First-principles data

## HfZrTi2Pd4Cu4In4 (I-42m)
PET-OMat-S (machine-learned potential) results
lowest optical phonon at the zone centre (negative if imaginary): 22.24 cm⁻¹

## Nb$_8$Ni$_3$Au (C2/m, no. 12)
MACE-MPA-0 (machine-learned potential) results
lowest optical phonon at the zone centre (negative if imaginary): 65.01 cm⁻¹

## HgCd2S2Se (P3m1)
DFT (LDA) results
lowest optical phonon at the zone centre (negative if imaginary): 25.02 cm⁻¹

## BeCdHgS$_3$ (Cm, no. 8)
DFT (PBEsol) results
lowest optical phonon at the zone centre (negative if imaginary): 37.07 cm⁻¹

## TiAgSi$_2$ (P4/nmm, no. 129)
PET-OMat-S (machine-learned potential) results
lowest optical phonon at the zone centre (negative if imaginary): 27.79 cm⁻¹

## TaCu$_3$ (P6$_3$/mmc, no. 194)
SG4 results
lowest optical phonon at the zone centre (negative if imaginary): -27.01 cm⁻¹

## Lu$_3$As$_2$Se (P-3m1, no. 164)
SevenNet-l3i5 (machine-learned potential) results
lowest optical phonon at the zone centre (negative if imaginary): 59.96 cm⁻¹

## Cu$_4$NiSn (C2, no. 5)
hybrid DFT (HSE06) results
lowest optical phonon at the zone centre (negative if imaginary): 85.60 cm⁻¹

## Cu$_2$TiTe$_3$ (P2$_1$/m, no. 11)
rVV10 results
lowest optical phonon at the zone centre (negative if imaginary): 44.01 cm⁻¹

## CoNi2InSb (P-6m2)
MACE-MPA-0 (machine-learned potential) results
lowest optical phonon at the zone centre (negative if imaginary): 91.69 cm⁻¹

## enstatite (MgSiO$_3$), [010]–[001] shear strain: +4.5%
DFT (r2SCAN) results
lowest optical phonon at the zone centre (negative if imaginary): 81.64 cm⁻¹

## Pt5Mn (P4/mmm)
DFT (PBEsol) results
remark: not the ground state
lowest optical phonon at the zone centre (negative if imaginary): 51.10 cm⁻¹

## YLuLa2O6 (P-3m1)
MACE-MPA-0 (machine-learned potential) results
lowest optical phonon at the zone centre (negative if imaginary): -119.1 cm⁻¹

## PtAg$_3$ (Pm-3m, no. 221)
PET-OMat-S (machine-learned potential) results
lowest optical phonon at the zone centre (negative if imaginary): 108.0 cm⁻¹

## IrCuCdGa (I-4m2, no. 119)
PET-MAD-S 1.6 (machine-learned potential) results
lowest optical phonon at the zone centre (negative if imaginary): 101.6 cm⁻¹

## C$_8$H$_8$Br$_4$ (P2$_1$/c, no. 14), at p = 2 GPa
rVV10 results
lowest optical phonon at the zone centre (negative if imaginary): 37.10 cm⁻¹